First-principles data

TiGe2O6 (C2/c), Ti on the Ge site, optimal growth conditions for forming the defect by r2SCAN with HSE06 band edges → formation energy with Fermi level at valence band top (charge +3) -1.90 eV, formation energy with Fermi level at valence band top (charge 0) 0.17 eV
calcium carbonate (P-1), (001)-oriented surface, terminated by O over O and CaC, from the bulk band edges by r²SCAN → ionization energy 6.55 eV
Sn2SeS3 (Pm) by r2SCAN+rVV10 → formation energy -0.49 eV/atom
K2CdO2 (Pbcn), O-site N, optimal growth conditions for forming the defect by r2SCAN with HSE06 band edges → formation energy with Fermi level at valence band top (charge +1) 2.15 eV, formation energy with Fermi level at valence band top (charge 0) 2.97 eV, formation energy with Fermi level at valence band top (charge -1) 5.29 eV
CuInTeS (I212121), (011)-oriented surface, terminated by Cu over S, from the bulk band edges by HSE06 → electron affinity 4.57 eV
Au2Ga2Sn (P63/mmc), (10-10)-oriented surface, terminated by a half-occupied layer of Sn over AuGa by r²SCAN → surface energy 0.72 J/m2
Ca5Pt4Au (P4/mmm), (100)-oriented surface, terminated by 4 Pt (out of Pt4Au) over 5 Ca by r²SCAN → work function 4.74 eV
Cu2MgSiSe4 (Pmn21), Cu on the Mg site, optimal growth conditions for forming the defect by r2SCAN with HSE06 band edges → formation energy with Fermi level in mid gap -0.21 eV